Formula & Space group & System & Functional & Remark & Result & lab value \\
\hline
wurtzite CdS & P63mc & neutral S vacancy, under -1.6% of biaxial strain in the (0001) plane, 36-atom cell, Cd-rich & SevenNet-0 (machine-learned potential) & - & energy of formation 1.21 eV & - \\
CuSc & Cmcm, orthorhombic & (0 1 0) face, 4.9 Å film & GGA-PBE & - & average DOS within approximately ±0.2 eV of the Fermi level 1.139 states/eV per atom & - \\
SrMg$_{2}$ Laves phase & - & - & PBE+D3(BJ) & - & average DOS within approximately ±0.4 eV of the Fermi level 0.770 states/eV per atom & - \\
SnGe$_{7}$Si$_{2}$ & Cm, monoclinic & neutral Ge-on-Si antisite defect (next to 3 Ge and 1 Sn), 40-atom cell, from the pure elements & SCAN & doubtful: it includes the strain energy of another functional's geometry & energy of formation -0.17 eV & - \\
Sc$_{3}$Y$_{2}$N$_{5}$ & I4/mmm, tetragonal & neutral vacant N site (next to 6 Sc), 50-atom cell, from the pure elements & PET-OMat-S+D3(BJ) (machine-learned potential) & - & energy of formation 3.51 eV & - \\
Si$_{3}$GeSn$_{2}$ & P3m1, trigonal & (11$\bar{2}$0) face, 4.1 Å film, hydrogen-capped & r²SCAN & - & calculated minimum vertical band gap 2.177 eV & - \\
RuCo$_{2}$PtAl$_{4}$ & Cmmm, orthorhombic & neutral Al-on-Pt antisite defect, under -1.5% of biaxial strain in the (001) plane ({100} on the underlying tetragonal axes), 32-atom cell, from the pure elements & LDA & doubtful: it includes the strain energy of another functional's geometry & energy of formation 1.95 eV & - \\
W3GeSi5 & Fmm2 & (010) surface, 6.8 Å film & optB86b-vdW & - & average DOS within approximately ±0.2 eV of the Fermi level 0.703 states/eV per atom & - \\
half-Heusler LiMgBi & - & neutral vacant Mg site, 24-atom cell, from the pure elements & GGA-PBEsol & - & energy of formation 1.97 eV & - \\
NbSnS$_{2}$Se$_{2}$ & Cm, monoclinic & - & r²SCAN+rVV10 & doubtful: it includes the strain energy of another functional's geometry & E$_{form}$ -0.73 eV per atom & - \\
MnP-type nickel monosilicide & - & (0 0 1) face, 11.2 Å film & LDA & - & average DOS within approximately ±0.2 eV of the Fermi level 0.393 states/eV per atom & - \\
Ga$_{2}$S$_{2}$Te & I4$_{1}$md, tetragonal & (1 0 0) face, 14.5 Å film & HSE06@PBE & - & calculated E$_{gap}$ 2.69 eV & - \\
InBAlAs₃ & No. 44 & - & GGA-PBEsol & - & calculated minimum vertical band gap 0.187 eV & - \\
SrZrO3 & Imma & - & GGA-PBE & - & E$_{form}$ -3.32 eV per atom & SrZrO3 (Pnma): formation enthalpy -1767.3 kJ/mol (298 K) \\
zinc-blende scandium nitride & - & (1 1 0) face, 6.8 Å film & r²SCAN & - & E$_{vac}$ − E$_{CBM}$ 1.85 eV & - \\
gallium(II) sulfide & - & Pb replacing Ga in a sheet, 1 in 18 & GGA-PBE & - & highest spin magnetic moment among all atomic sites 0.136 Bohr magnetons & - \\